{"formula": "MgZn4O5", "sg": "C2/m", "case": "+0.75% uniaxial strain along [001]", "xc": "PET-OMAD-S (machine-learned potential)", "strain energy per atom [meV per atom]": 0.406, "uniaxial stress (tension positive) [GPa]": 1.829}
{"formula": "CoNi2Pd3", "sg": "Amm2", "case": "ε_biax = +2% in the (001) plane", "xc": "MACE-MPA-0 (machine-learned potential)", "strain energy per atom [meV per atom]": 7.895, "average of the two in-plane principal stresses (tension taken as positive) [GPa]": 4.603}
{"formula": "Ba2TiSnO6", "sg": "P4/mmm", "case": "+4.5% uniaxial strain along [110], other dimensions held", "xc": "r²SCAN", "strain energy per atom [meV per atom]": 23.62, "uniaxial stress (tension positive) [GPa]": 12.42}
{"formula": "chalcopyrite AgGaS2", "sg": "I-42d", "case": "+3% biaxial strain in the (001) plane", "xc": "PBE+D3", "strain energy per atom [meV per atom]": 6.385, "average of the two in-plane principal stresses (tension taken as positive) [GPa]": 1.584}